With r²SCAN on r²SCAN+rVV10 geometries, we obtain for a free-standing (001) film of 6 cation layers cut from polar orthorhombic (Pca21) Hf0.5Zr0.5O2 (polar axis c, Hf and Zr in alternate planes, 1×2 cell, with 2 × (OH⁻ added on the positive face and H⁺ added on the negative face), doped with 1 N for O and 1 F for O per 53 Å² cell, dopants in the outermost cation layer at the polarization's negative face) (remark: the same calculation in r2SCAN+rVV10 missed its lab check) a segregation energy (mid-slab reference, negative values favourable) of -1.641 eV per N. With r²SCAN on r²SCAN+rVV10 geometries, we obtain for an unsupported 6-cation-layer HfO2 (101) slab cleaved from the tetragonal P42/nmc phase (indexed on a 3.6 × 3.6 × 5.2 Å cell, with 2 H2O taken up on each face, doped with 2 N for O and 1 O vacancy per 45 Å² cell, dopants in the second cation layer at the face with the lower vacuum level before doping) (remark: the same calculation in r2SCAN+rVV10 missed its lab check; includes the doped film's leaving its phase) a segregation energy (mid-slab reference, negative values favourable) of 0.042 eV per N.